Simulation summary

When tetragonal SrNi4Cu8 (#139) is calculated with r2SCAN+rVV10, the density of states within about 0.4 eV of the Fermi level is 0.593 states/eV per atom.
We ran r2SCAN+rVV10 on a P atom occupying a N lattice site (P_N) (site 1 of 3) in triclinic NaC4N3 (#2) (1 in 18) (remark: doubtful: the cell isn't fully relaxed) and found that its substitution energy is 1.70 eV.
When a two-dimensional crystal of orthorhombic NpI3 (#63) (2 layers) is calculated with r2SCAN+D3(BJ), the net moment is 1.00 μB per atom.
When a Pt atom occupying a Pd lattice site (Pt_Pd) in cubic Ti6PdAu (#200) (1 in 4) is calculated with r2SCAN+SOC, the substitution energy is -1.44 eV.